Within DFT (r2SCAN), V6ZnGa (space group Amm2) is found to have an electric field gradient V_zz at Zn of 0.60 ×10²¹ V/m², an asymmetry parameter η of the Zn EFG tensor of 0.87, a Zn quadrupolar coupling constant C_Q (absolute value) of 1.78 MHz, a highest Zn NQR frequency of 0.480 MHz, an electric field gradient V_zz at Ga of 0.36 ×10²¹ V/m² and an asymmetry parameter η of the Ga EFG tensor of 0.23.
VRb3S3 (space group P2_1/c) was studied in r2SCAN+rVV10, where its electric field gradient V_zz at V equals -2.75 ×10²¹ V/m², its asymmetry parameter η of the V EFG tensor equals 0.46, its V quadrupolar coupling constant C_Q (absolute value) equals 3.46 MHz and its highest V NQR frequency equals 0.726 MHz.
K3Po2S (space group P-62m) was studied in r2SCAN+rVV10, where its electric field gradient V_zz at Po equals 163 ×10²¹ V/m², its asymmetry parameter η of the Po EFG tensor equals 0.00, its electric field gradient V_zz at S equals 28.9 ×10²¹ V/m², its asymmetry parameter η of the S EFG tensor equals 0.00, its S quadrupolar coupling constant C_Q (absolute value) equals 48.5 MHz and its highest S NQR frequency equals 24.2 MHz.
Within DFT (r2SCAN), Zr2CS (space group R3m) is found to have an electric field gradient V_zz at C of 0.34 ×10²¹ V/m², an asymmetry parameter η of the C EFG tensor of 0.00, an electric field gradient V_zz at S of 2.03 ×10²¹ V/m², an asymmetry parameter η of the S EFG tensor of 0.00, a S quadrupolar coupling constant C_Q (absolute value) of 3.41 MHz and a highest S NQR frequency of 1.70 MHz.
Within DFT (r2SCAN), AlMnFe2 (space group I4mm) is found to have an electric field gradient V_zz at Fe of -1.50 ×10²¹ V/m², an asymmetry parameter η of the Fe EFG tensor of 0.72, an electric field gradient V_zz at Mn of -3.09 ×10²¹ V/m², an asymmetry parameter η of the Mn EFG tensor of 0.00, a Mn quadrupolar coupling constant C_Q (absolute value) of 24.7 MHz and a highest Mn NQR frequency of 7.40 MHz.
NiSc2Si3 (space group Fmmm) was studied in DFT (r2SCAN), where its electric field gradient V_zz at Ni equals -1.02 ×10²¹ V/m², its asymmetry parameter η of the Ni EFG tensor equals 0.01, its Ni quadrupolar coupling constant C_Q (absolute value) equals 3.99 MHz and its highest Ni NQR frequency equals 1.99 MHz.
CrYO4F (space group C2/m) was studied in DFT (r2SCAN), where its electric field gradient V_zz at Y equals -4.41 ×10²¹ V/m², its asymmetry parameter η of the Y EFG tensor equals 0.37, its electric field gradient V_zz at Cr equals 3.26 ×10²¹ V/m², its asymmetry parameter η of the Cr EFG tensor equals 0.70, its Cr quadrupolar coupling constant C_Q (absolute value) equals 11.8 MHz and its highest Cr NQR frequency equals 6.37 MHz.
Zr2TiBi (space group P4/mmm) was studied in DFT (r2SCAN), where its electric field gradient V_zz at Zr equals -4.12 ×10²¹ V/m², its asymmetry parameter η of the Zr EFG tensor equals 0.00, its Zr quadrupolar coupling constant C_Q (absolute value) equals 17.5 MHz, its highest Zr NQR frequency equals 5.26 MHz, its electric field gradient V_zz at Ti equals 4.35 ×10²¹ V/m² and its asymmetry parameter η of the Ti EFG tensor equals 0.00.
CsNiTc2O8 (space group P-1) was studied in r2SCAN+U, where its electric field gradient V_zz at Cs equals 3.29 ×10²¹ V/m², its asymmetry parameter η of the Cs EFG tensor equals 0.88, its Cs quadrupolar coupling constant C_Q (absolute value) equals 0.273 MHz, its highest Cs NQR frequency equals 0.054 MHz, its electric field gradient V_zz at Ni equals 2.07 ×10²¹ V/m² and its asymmetry parameter η of the Ni EFG tensor equals 0.42.
Ga3RuLa (space group Pm-3m) was studied in DFT (r2SCAN), where its electric field gradient V_zz at La equals 0.00 ×10²¹ V/m², its electric field gradient V_zz at Ru equals 0.00 ×10²¹ V/m², its electric field gradient V_zz at Ga equals -17.9 ×10²¹ V/m², its asymmetry parameter η of the Ga EFG tensor equals 0.00, its Ga quadrupolar coupling constant C_Q (absolute value) equals 73.9 MHz and its highest Ga NQR frequency equals 37.0 MHz.
La3GaSb (space group P21/m) was studied in r2SCAN+rVV10, where its electric field gradient V_zz at Ga equals -4.14 ×10²¹ V/m², its asymmetry parameter η of the Ga EFG tensor equals 0.86, its Ga quadrupolar coupling constant C_Q (absolute value) equals 17.1 MHz, its highest Ga NQR frequency equals 9.57 MHz, its electric field gradient V_zz at Sb equals -2.94 ×10²¹ V/m² and its asymmetry parameter η of the Sb EFG tensor equals 0.93.
Within r2SCAN+rVV10, Bi5PdBa8 (space group I-4) is found to have an electric field gradient V_zz at Pd of -2.10 ×10²¹ V/m², an asymmetry parameter η of the Pd EFG tensor of 0.00, a Pd quadrupolar coupling constant C_Q (absolute value) of 33.5 MHz and a highest Pd NQR frequency of 10.1 MHz.
Within DFT (r2SCAN), Y2CTe (space group P63/mmc) is found to have an electric field gradient V_zz at Y of 1.46 ×10²¹ V/m², an asymmetry parameter η of the Y EFG tensor of 0.00, an electric field gradient V_zz at C of 0.31 ×10²¹ V/m², an asymmetry parameter η of the C EFG tensor of 0.00, an electric field gradient V_zz at Te of 10.5 ×10²¹ V/m² and an asymmetry parameter η of the Te EFG tensor of 0.00.
Within DFT (r2SCAN), Zr3Cu2Zn4 (space group Cccm) is found to have an electric field gradient V_zz at Cu of 5.00 ×10²¹ V/m², an asymmetry parameter η of the Cu EFG tensor of 0.26, a Cu quadrupolar coupling constant C_Q (absolute value) of 26.6 MHz and a highest Cu NQR frequency of 13.5 MHz.
Bi2Ba3F (space group Cmcm) was studied in r2SCAN+rVV10, where its electric field gradient V_zz at F equals -0.48 ×10²¹ V/m² and its asymmetry parameter η of the F EFG tensor equals 0.73.
Within DFT (r2SCAN), TaNbNiPd (space group P4mm) is found to have an electric field gradient V_zz at Pd of -3.08 ×10²¹ V/m², an asymmetry parameter η of the Pd EFG tensor of 0.00, a Pd quadrupolar coupling constant C_Q (absolute value) of 49.2 MHz and a highest Pd NQR frequency of 14.8 MHz.
Within r2SCAN+rVV10, PbAtBr2 (space group C2/m) is found to have an electric field gradient V_zz at Pb of -5.30 ×10²¹ V/m², an asymmetry parameter η of the Pb EFG tensor of 0.50, an electric field gradient V_zz at At of 271 ×10²¹ V/m² and an asymmetry parameter η of the At EFG tensor of 0.20.
Within DFT (r2SCAN), ZnHf4 (space group I4/mmm) is found to have an electric field gradient V_zz at Zn of -1.29 ×10²¹ V/m², an asymmetry parameter η of the Zn EFG tensor of 0.00, a Zn quadrupolar coupling constant C_Q (absolute value) of 3.80 MHz and a highest Zn NQR frequency of 1.14 MHz.
La4Sr2As3N2 (space group I4/mmm) was studied in r2SCAN+rVV10, where its electric field gradient V_zz at Sr equals -11.4 ×10²¹ V/m², its asymmetry parameter η of the Sr EFG tensor equals 0.00, its Sr quadrupolar coupling constant C_Q (absolute value) equals 84.1 MHz, its highest Sr NQR frequency equals 14.0 MHz, its electric field gradient V_zz at La equals -27.2 ×10²¹ V/m² and its asymmetry parameter η of the La EFG tensor equals 0.30.
BiCaBaH (space group P4/nmm) was studied in r2SCAN+rVV10, where its electric field gradient V_zz at Ba equals 7.11 ×10²¹ V/m², its asymmetry parameter η of the Ba EFG tensor equals 0.00, its Ba quadrupolar coupling constant C_Q (absolute value) equals 40.6 MHz, its highest Ba NQR frequency equals 20.3 MHz, its electric field gradient V_zz at Ca equals -0.33 ×10²¹ V/m² and its asymmetry parameter η of the Ca EFG tensor equals 0.00.
C6H7ClCoN2O3 (space group P21/c) was studied in r2SCAN+rVV10, where its electric field gradient V_zz at Co equals -16.0 ×10²¹ V/m², its asymmetry parameter η of the Co EFG tensor equals 0.53, its Co quadrupolar coupling constant C_Q (absolute value) equals 162 MHz, its highest Co NQR frequency equals 33.8 MHz, its electric field gradient V_zz at Cl equals 7.52 ×10²¹ V/m² and its asymmetry parameter η of the Cl EFG tensor equals 0.14.
Within DFT (r2SCAN), Rh3ZrGe2 (space group P6_3/mmc) is found to have an electric field gradient V_zz at Zr of -4.86 ×10²¹ V/m², an asymmetry parameter η of the Zr EFG tensor of 0.00, a Zr quadrupolar coupling constant C_Q (absolute value) of 20.7 MHz, a highest Zr NQR frequency of 6.20 MHz, an electric field gradient V_zz at Ge of 6.91 ×10²¹ V/m² and an asymmetry parameter η of the Ge EFG tensor of 0.00.
Within r2SCAN+rVV10, RbScGeBr6 (space group P312) is found to have an electric field gradient V_zz at Br of -14.2 ×10²¹ V/m², an asymmetry parameter η of the Br EFG tensor of 0.46, a Br quadrupolar coupling constant C_Q (absolute value) of 106 MHz and a highest Br NQR frequency of 54.7 MHz.
Within DFT (r2SCAN), TiBaO3 (space group P6_3/mmc) is found to have an electric field gradient V_zz at Ti of -1.11 ×10²¹ V/m², an asymmetry parameter η of the Ti EFG tensor of 0.00, a Ti quadrupolar coupling constant C_Q (absolute value) of 6.64 MHz and a highest Ti NQR frequency of 1.42 MHz.